First-principles data

We ran PBEsol ΔSCF on r2SCAN+rVV10 geometries on a surface Ir atom (bonded to 9 Ir, and to C of the adsorbate; 0.1 Å above the adsorbate-free surface's top heavy atom) beside the adsorbed product of the step SiMe3* → SiMe2* + Me* (earlier: SiMe3(NMe2) dissociates at its bond to NMe2) on clean Ir(111) (coverage 0.98 per nm²) (remark: its lab check passed, but had no case like this; the product may have lower forms) and found that its Ir 4f7/2 core-electron binding energy (CEBE) from EF on a scale anchored to one measured line is 60.51 eV and its Ir 4f7/2 chemical shift referenced to the substrate's own Ir 4f7/2 line is -0.29 eV.